First-principles data

- regular Si-O bond near the interface of SiO2 on the polar faces of 4H-SiC, 0.1 Å into the amorphous SiO2 from interface 1, the Si face, (0001), of 4H-SiC against SiO2, total charge 0, reaction: Si-O + H2O → Si-OH + H-O: HISS (remark: one path at one site in one model; the bonds that change differ from those named; not checked against measurements) forward activation energy 5.47 eV, activation energy for the reverse reaction, Ea,r 0.25 eV, energy of the final state relative to the initial state 5.22 eV
- near-interfacial oxygen vacancy in the SiO2/Si(001) system, 0.0 Å into the Si from interface 1, total charge 0, reaction: Si-Si + H2O → Si-OH + H-Si: RPBE (remark: one path at one site in one model; may include a change elsewhere in the stack; an end point may not be fully relaxed; not checked against measurements) forward activation energy 2.06 eV, activation energy for the reverse reaction, Ea,r 2.08 eV, energy of the final state relative to the initial state -0.02 eV
- V_O near the a-SiO2/a-InGaZnO4 interface, model 2, 2.1 Å into the amorphous InGaZnO4 from interface 2, total charge +1, reaction: H in the O vacancy → the vacancy + H on a nearby anion: r2SCAN meta-GGA (remark: one path at one site in one model; an end point may not be fully relaxed; may include a change elsewhere in the stack; the reactants have a lower arrangement; not checked against measurements) forward activation energy 1.02 eV